Calculations on a gain peak (mostly the free N-H stretch of weakly hydrogen-bonded NH2 bonded to Hf and Si) in the infrared difference spectrum (after less before, reacting groups only, field normal to the surface, 20 cm-1 line width) of the step N-H* + HfCl4 → N-HfCl3* + HCl on α-cristobalite SiO2(101) with 4.9 NH2 per nm² (1.6 nm² cell) with r2SCAN+rVV10 (remark: such values missed their lab check in r2SCAN+rVV10; one of several forms of this termination; the product may have lower forms) yield a harm. freq. of 3520 1/cm.
With r2SCAN+rVV10, we obtain for the band of the O-H stretch of weakly hydrogen-bonded OH bonded to Ga (one mode per cell) at the reacting site before the step O-H* + Si(OEt)4 → O-Si(OEt)3* + EtOH on amorphous InGaZnO₄ slab bearing 6.9 OH per square nanometer of surface (cell area 1.2 nm²) (remark: such values missed their lab check in r2SCAN+rVV10; one small patch, and a learned potential made the glass) a harm. freq. of 3688 1/cm and a harmonic vibrational frequency upon H-to-D isotopic substitution of 2685 1/cm.